Simulation summary

* monoclinic hafnium oxide, defect pair of Cu at an interstitial site and S replacing O, global-minimum configuration found for each charge state: HSE06 (remark: not checked against measurements) change in formation energy at a hydrostatic volume change of -1.5% (charge +1, Fermi level at the valence band top) 154 meV, change in formation energy at a hydrostatic volume change of +1.5% (charge +1, Fermi level at the valence band top) -191 meV, change in formation energy at -2% biaxial strain in the (001) plane (charge +1, Fermi level at the valence band top) 664 meV, change in formation energy at +2% biaxial strain in the (001) plane (charge +1, Fermi level at the valence band top) -688 meV, change in formation energy at -1% strain under uniaxial stress along [100] (charge +1, Fermi level at the valence band top) 6 meV, change in formation energy at +1% strain under uniaxial stress along [100] (charge +1, Fermi level at the valence band top) -17 meV
* zinc-blende GaAs (F-43m), Te on As's site next to a vacancy of Ga, in its lowest form at each charge: HSE06 change in formation energy at a hydrostatic volume change of -1.5% (charge -2, Fermi level at the valence band top) -45 meV, change in formation energy at a hydrostatic volume change of +1.5% (charge -2, Fermi level at the valence band top) 30 meV, change in formation energy at -2% biaxial strain in the (001) plane in the most favourable orientation (charge -2, Fermi level at the valence band top) -255 meV, change in formation energy at +2% biaxial strain in the (001) plane in the most favourable orientation (charge -2, Fermi level at the valence band top) -256 meV, change in formation energy at -1% strain under uniaxial stress along [110] in the most favourable orientation (charge -2, Fermi level at the valence band top) -141 meV, change in formation energy at +1% strain under uniaxial stress along [110] in the most favourable orientation (charge -2, Fermi level at the valence band top) -64 meV